At the HSE06 hybrid DFT level, a film, in (11-20) orientation, of MnCuGa (t ≈ 8 Å, outermost Cu atoms replaced with Ag) shows an electronic density of states near the Fermi level (within about 0.2 eV) of 0.303 states/eV per atom, a spin polarization near the Fermi level of -29.01 % and a maximum local spin moment of 4.153 Bohr magnetons. According to DFT (PBEsol), the (0001) surface of Pd (R-3m) (20.4 Å film) has an electronic density of states near the Fermi level (within about 0.2 eV) of 2.268 states/eV per atom. According to mBEEF, tetragonal Zr<sub>3</sub>Fe<sub>2</sub>Cu(101) (P4/mmm, #123) (8.9 Å thick film) has an electronic density of states near the Fermi level (within about 0.2 eV) of 0.765 states/eV per atom. According to OFR2, orthorhombic Ca<sub>2</sub>MgNi<sub>2</sub>(100) (Immm, #71) (6.2 Å thick film) (remark: doubtful) has an electronic density of states near the Fermi level (within about 0.2 eV) of 0.559 states/eV per atom.